1. Cr3Rh5 [Amm2]: optB86b-vdW (remark: doubtful: the run may have ended in a false, metastable or unconverged electronic or spin state) magnetic moment 0.00 Bohr magnetons per atom
2. Pb2Cs4Cl4I3Br [Amm2, #38]: DD-r2SCANH (remark: doubtful: differences from other cells or methods may come from unequal k-meshes, smearings or other settings) theoretical band gap 4.36 eV
3. BaO6Cl2(010) [Fdd2, #43], 10.0 Å thin film: SevenNet-0 (machine-learned potential) surface energy 0.20 J/m²
4. Ag3Pd5(110) [Fmmm, #69], 11.4 Å thin film: PET-MAD-S 1.6 (machine-learned potential) surface energy 1.26 J/m²
5. YSc4AlN6 [Pm], Pb substituting for Sc (site 4 of 4), 1 in 16: r2SCAN+rVV10 (remark: doubtful: it includes the strain energy of another functional's geometry) substitutional energy 7.27 eV
6. Al2BAs3 [I-4m2, #119], neutral vacant aluminum site, relative to the pure elements, supercell of 30 atoms: LDA (remark: doubtful: it includes the strain energy of another functional's geometry) E_f 2.88 eV
7. Mn6GaGe [P-6m2], Ni substituting for Mn (site 2 of 2), 1 in 18: PBEsol (remark: doubtful) a-axis length 5.082 angstrom, unit-cell edge length c 4.097 angstrom, mean distance between the dopant and its 12 nearest neighbours 2.534 angstrom, volume change per atom 1.288 %
8. AlCu4CoRu2 [R3m, #160], palladium incorporated on the ruthenium sublattice (next to 3 Al, 1 Co, 7 Cu and 3 Ru), substitution level 1/8: LDA (remark: doubtful: it includes the strain energy of another functional's geometry) substitutional energy -1.05 eV
9. Zr3HfBa6O14 [Amm2, #38]: r2SCAN (remark: doubtful) harmonic mean of the directional hole effective masses 1.482 mₑ
10. Ge2Si(100) [P2/m, #10], 10.3-Å-thick slab passivated with hydrogen: PBEsol E_vac − E_VBM 4.63 eV
11. AlW4NbN6 [P3m1, #156], neutral vacant nitrogen site (site 2 of 6), relative to the pure elements, supercell of 48 atoms: MACE-MPA-0 (machine-learned potential) E_f 0.28 eV
12. TiZr2Mg(110) [P4/mmm, #123], 8.5 Å thin film: HISS (remark: doubtful: it includes the strain energy of another functional's geometry) surface energy 1.66 J/m²
13. SrBaSi(110) [F-43m, #216], 5.5 Å thin film: r2SCAN E_vac − E_VBM 2.49 eV
14. CaAu2Zn5 [Immm], (010) surface, 11.1 Å film: vdW-DF-C09 WF 3.51 eV
15. AgAs2(001) [P2_1/c, #14], 11.6 Å thin film: PBEsol WF 4.75 eV
16. TiCaSb2 [R-3m, #166], zirconium incorporated on the titanium sublattice, substitution level 1/7: BEEF-vdW near-Fermi-level density of states (DOS, window half-width ≈ 0.4 eV) 0.485 states/eV per atom
17. Y2NCl3 [Pbcn, #60], neutral vacant chlorine site (3-fold site), 24 atoms per supercell: DSH theoretical width of the largest electronic gap close to E_F 3.332 eV, theoretical energy of the lowest unoccupied state relative to the highest occupied state 1.655 eV, net spin magnetic moment per cell 1 μ_B, largest single-site spin moment (m_max) 0.066 μ_B
18. AgPdZr [P4/nmm, #129], niobium incorporated on the zirconium sublattice, substitution level 1/8: r2SCAN a-axis length 3.385 angstrom, unit-cell edge length c 9.445 angstrom, mean distance between the dopant and its 14 nearest neighbours 3.083 angstrom, volume change per atom -1.045 %
19. IrLa2, film with its surfaces parallel to the (10-10) planes, thickness ≈ 11 Å: r2SCAN near-Fermi-level density of states (DOS, window half-width ≈ 0.2 eV) 0.927 states/eV per atom
20. MgC2 [P4_2/mnm, #136], titanium incorporated on the magnesium sublattice, substitution level 1/16: DD-RSH-CAM theoretical energy of the lowest unoccupied state relative to the highest occupied state 2.303 eV, net spin magnetic moment per cell 2 μ_B, largest single-site spin moment (m_max) 1.426 μ_B
21. Cu4Ni3 [C2/m, #12]: PET-OMat-S (machine-learned potential) (remark: without LO-TO splitting) highest optical phonon frequency at Γ 278 cm-1
22. MgAl2Se4 [I-42m], Sb substituting for Se, 1 in 20: PBEsol substitutional energy 2.41 eV
23. Ba4ZrTa3O12 [R-3m]: MACE-MPA-0 (machine-learned potential) G_H 33.56 GPa, E_Hill 90.85 GPa, C11 159.0 GPa, C12 60.31 GPa, C13 75.78 GPa, C33 198.9 GPa
24. W2SSe2Te [P3m1, #156], neutral antisite selenium on the tungsten sublattice (next to 3 S and 3 Se), relative to the pure elements, supercell of 24 atoms: LDA (remark: doubtful: it includes the strain energy of another functional's geometry) E_f 4.51 eV
25. GeSi3(100) [Pmmn, #59], 11.7-Å-thick slab passivated with hydrogen: PBEsol theoretical minimum vertical band gap 0.869 eV
26. GaRuCrV(110) [F-43m, #216], 8.4 Å thin film: PBEsol+DMFT largest lasting magnetic moment of any d shell in the paramagnetic regime 3.877 μ_B, max. instantaneous d moment 4.046 μ_B
27. BiFeO4 [Cmmm, #65], neutral vacant oxygen site (4-fold site), relative to the pure elements, supercell of 24 atoms: HSE06 (remark: doubtful: it includes the strain energy of another functional's geometry) E_f 1.21 eV
28. Ni3MnTe2Se2 [Cmm2, #35]: PBEsol volume 19.9 Å³/atom
29. WSi2C3 [Imm2]: PBEsol near-Fermi-level density of states (DOS, window half-width ≈ 0.2 eV) 0.484 states/eV per atom
30. Zn6Y2Ge3(10-10) [P-62m, #189], 6.5 Å thin film: r2SCAN near-Fermi-level density of states (DOS, window half-width ≈ 0.2 eV) 0.405 states/eV per atom
31. AgCNS [C2/c], B substituting for C, 1 in 8: HSE06 (remark: doubtful: it includes the strain energy of another functional's geometry) substitutional energy 1.22 eV
32. In2AuSc3(110) [P4/mmm, #123], 9.4 Å thin film: HSE06 theoretical band gap 0.00 eV